When a Hf atom (in Cl3Hf; bonded to 3 Cl, and to Cu of the surface) of the adsorbed product of the step HfCl4 → HfCl3* + Cl* on pristine copper (111) substrate (adsorbed at an areal density of 1.14/nm²) is calculated with r2SCAN+rVV10 (remark: the product may have lower forms), the bond length d(Hf-Cl) is 2.33 Å, the interatomic distance of the Hf-Cu bond (adsorbate to substrate) is 2.48 Å and the height h above the top non-H atom of the adsorbate-free slab is 2.3 Å.

We ran r2SCAN+rVV10 on a Hf atom (bonded to 4 Cl) of gaseous hafnium tetrachloride (HfCl4) (free molecule) and found that its bond length d(Hf-Cl) is 2.30 Å.

When a Hf atom (bonded to 2 Cl and 10 C) of gaseous dichlorobis(cyclopentadienyl)hafnium (HfCp2Cl2) (free molecule) is calculated with r2SCAN+rVV10, the bond length d(Hf-Cl) is 2.40 Å, the shortest Hf–C bond length is 2.48 Å and the longest Hf–C bond length is 2.53 Å.